Computed values

At the DFT-PBEsol level, a sheet of Ta₃NbS₈ shows a lowest optical phonon at the zone centre (negative if imaginary) of 87.05 cm⁻¹.